{"formula": "C26H24N6O8", "sg": "P-1", "xc": "r2SCAN+rVV10", "hole mass (at 10° from the normal to the ac plane) [m_e]": 31}
{"formula": "Y4Al2P", "sg": "C2/m", "xc": "DFT (r2SCAN)", "volume [Å³/atom]": 26.1}
{"formula": "NdPtSn", "sg": "Pnma", "xc": "DFT (r2SCAN)", "states at Fermi level with spin-orbit coupling [per eV per atom]": 0.53}
{"formula": "Mg2MnPuO6", "sg": "R3", "xc": "hybrid DFT (HSE06)", "sizes of the largest moments within atomic spheres (Pu) [μB]": 3.55, "sizes of the largest moments within atomic spheres (Mn) [μB]": 2.79}
{"formula": "Rh2AuBe3", "sg": "P4/mmm", "xc": "DFT (r2SCAN)", "interband ε2 (3 eV)": 12, "interband ε2 (5 eV)": 6.5}
{"formula": "RhPd3Si2", "sg": "Pmc21", "xc": "DFT (r2SCAN)", "nearest neighbours (Pd–Si) [Å]": 2.35, "nearest neighbours (Rh–Si) [Å]": 2.42}
{"formula": "HfPt5P", "sg": "P4/mmm", "xc": "DFT (r2SCAN)", "absorption of a small sphere in water (400 to 700 nm) [μm²/μm³]": 9.3, "absorption of a small sphere in water (700 to 1350 nm) [μm²/μm³]": 3.5}
{"formula": "ordered LiBr0.2Cl0.8", "sg": "C2/m", "xc": "DFT (r2SCAN)", "hole mass (along b) [m_e]": 0.44, "hole mass (at 4° from a) [m_e]": 9.3, "hole mass (at 4° from the normal to the ab plane) [m_e]": 22}
{"formula": "Cs4CaF5", "sg": "I4/m", "xc": "DFT (r2SCAN)", "mean Bader charge (Cs) [e]": 0.76, "mean Bader charge (Ca) [e]": 1.65, "mean Bader charge (F) [e]": -0.88}
{"formula": "CoPt6Zn", "sg": "P4/mmm", "xc": "DFT (r2SCAN)", "resistivity times mean free path along worst axis [×10⁻¹⁶ Ω m²]": 9.04, "spin polarisation of current [%]": 20}
{"formula": "C12H22Si2", "sg": "P21/c", "xc": "r2SCAN+rVV10 shifted to the HSE06 gap", "refractive index at 589 nm (along b)": 1.67, "refractive index at 589 nm (at 9° from c)": 1.67, "refractive index at 589 nm (nearly perpendicular to the bc plane)": 1.72}
{"formula": "ScMnPd14", "sg": "P4/mmm", "xc": "DFT (r2SCAN)", "quadrupole coupling size (Mn) [MHz]": 0.775, "highest NQR line (Mn) [MHz]": 0.233}